First-principles data

We ran r2SCAN meta-GGA on BaNi2SnSb in P4/nmm and found that its imaginary part of the interband dielectric function at 3 eV is 8.6 and its imaginary part of the interband dielectric function at 5 eV is 6.7. When Ca3YPd4 in No. 123 is calculated with r2SCAN meta-GGA, the imaginary part of the interband dielectric function at 0.5 eV is 29, the imaginary part of the interband dielectric function at 0.75 eV is 46, the imaginary part of the interband dielectric function at 1 eV is 47, the imaginary part of the interband dielectric function at 1.25 eV is 31, the imaginary part of the interband dielectric function at 1.5 eV is 18 and the imaginary part of the interband dielectric function at 2 eV is 7.5. We ran r2SCAN meta-GGA on Nb4W3 in No. 8 and found that its imaginary part of the interband dielectric function at 3 eV is 21 and its imaginary part of the interband dielectric function at 5 eV is 26. When MgNiAl3 in No. 62 is calculated with r2SCAN meta-GGA, the imaginary part of the interband dielectric function at 3 eV is 16 and the imaginary part of the interband dielectric function at 5 eV is 5.3. When La2NSe in R-3m is calculated with r2SCAN meta-GGA, the imaginary part of the interband dielectric function at 3 eV is 4.2 and the imaginary part of the interband dielectric function at 5 eV is 7.4. When Sc5Rh6Al in No. 71 is calculated with r2SCAN meta-GGA, the imaginary part of the interband dielectric function at 3 eV is 7.7 and the imaginary part of the interband dielectric function at 5 eV is 15. We ran r2SCAN meta-GGA on LaRhZn2 in No. 59 and found that its imaginary part of the interband dielectric function at 3 eV is 13 and its imaginary part of the interband dielectric function at 5 eV is 8.0. We ran r2SCAN meta-GGA on Hf6C in No. 162 and found that its imaginary part of the interband dielectric function at 3 eV is 14 and its imaginary part of the interband dielectric function at 5 eV is 6.9. When Pd2Pt2Au3 in C2/m is calculated with r2SCAN meta-GGA, the imaginary part of the interband dielectric function at 3 eV is 10 and the imaginary part of the interband dielectric function at 5 eV is 5.0. When YbGa5 in No. 139 is calculated with r2SCAN meta-GGA, the imaginary part of the interband dielectric function at 3 eV is 26 and the imaginary part of the interband dielectric function at 5 eV is 6.4. We ran r2SCAN+rVV10 on CaPd2Bi3 in Pmc21 and found that its imaginary part of the interband dielectric function at 0.5 eV is 123, its imaginary part of the interband dielectric function at 0.75 eV is 60, its imaginary part of the interband dielectric function at 1 eV is 38, its imaginary part of the interband dielectric function at 1.25 eV is 36, its imaginary part of the interband dielectric function at 1.5 eV is 26 and its imaginary part of the interband dielectric function at 2 eV is 20. We ran r2SCAN meta-GGA on Sc3AuC in No. 221 and found that its imaginary part of the interband dielectric function at 3 eV is 12 and its imaginary part of the interband dielectric function at 5 eV is 9.6. We ran r2SCAN meta-GGA on CePt2B in P6222 and found that its imaginary part of the interband dielectric function at 3 eV is 14 and its imaginary part of the interband dielectric function at 5 eV is 9.9. When SrIr2CuGa4 in No. 166 is calculated with r2SCAN meta-GGA, the imaginary part of the interband dielectric function at 0.5 eV is 64, the imaginary part of the interband dielectric function at 0.75 eV is 44, the imaginary part of the interband dielectric function at 1 eV is 34, the imaginary part of the interband dielectric function at 1.25 eV is 26, the imaginary part of the interband dielectric function at 1.5 eV is 19 and the imaginary part of the interband dielectric function at 2 eV is 13. We ran r2SCAN meta-GGA on La3PtIn in C2/m and found that its imaginary part of the interband dielectric function at 3 eV is 9.1 and its imaginary part of the interband dielectric function at 5 eV is 7.0. We ran r2SCAN meta-GGA on D019 WCo3 in No. 194 and found that its imaginary part of the interband dielectric function at 0.5 eV is 39, its imaginary part of the interband dielectric function at 0.75 eV is 43, its imaginary part of the interband dielectric function at 1 eV is 56, its imaginary part of the interband dielectric function at 1.25 eV is 50, its imaginary part of the interband dielectric function at 1.5 eV is 48 and its imaginary part of the interband dielectric function at 2 eV is 44.